At the finite-field PBEsol level, those unreacted O-H bonds that were held in place (5 per cell) around the step O-SiMe3* + MgCp2 → O-Mg(C5H5)* + Si(C5H5)Me3 (earlier: SiMe3(NMe2) binds at O-H and loses NMe2 as HNMe2) on OH-terminated α-cristobalite SiO2(101) with 4.9 single Si-OH groups per nm² (1.6 nm² cell) (remark: not checked against measurements; the product may have lower forms; each bond is taken as a local mode) shows a total IR intensity of their stretching modes after the reaction step (electric field normal to the surface) of 25 km/mol.
At the finite-field PBEsol level, those unreacted Si-H bonds that were held in place (7 per cell) around the step Si-H* + B2H6 → Si-B2H5* + H2 on H-terminated Si(100)-(2×1) (one H per dimer atom) (1.2 nm² cell) (remark: not checked against measurements; the product may have lower forms; each bond is taken as a local mode) shows a total IR intensity of their stretching modes after the reaction step (electric field normal to the surface) of 87 km/mol.